DFT results

formula  symmetry  system  method  remark  result
SrInBF6  P1  sheet, 1 layer  HSE06+BSE  -  lowest direct exciton binding energy 2.227 eV; lowest bright exciton energy 2.159 eV
LiCu3TiTe4  P-43m  -  r²SCAN  -  lowest photon energy hν with α ≥ 10 μm⁻¹ 1.779 eV; optical reflectance for 589 nm light 44.26 %; n(589 nm) 3.979; k (589 nm) 1.940; n(193 nm) 2.032; k (193 nm) 1.710
Tl2ZnSiTe4  I-42m  -  LDA  doubtful: it includes the strain energy of another functional's geometry  ΔEf -0.18 eV atom⁻¹
(110)-oriented AgBi2F8 surface  C2/m  7.0 Å film  GAM  -  density of states within about 0.2 eV of the Fermi energy 0.408 states/eV per atom